DFT results

diamond cubic silicon, substitutional Be impurity, charge -1, spin 1/2, about C3v symmetry, nucleus: Si with 4 Si at 2.36 to 2.37 Å, 3.93 Å from the atom with the most spin, mean of 3 alike by HSE (remark: probably depends on the cell's size; the isotropic part lacks core polarization) => isotropic ²⁹Si hyperfine parameter A_iso -7.92 MHz, ²⁹Si anisotropic hyperfine parameter b (with A∥ = a + 2b) -4.32 MHz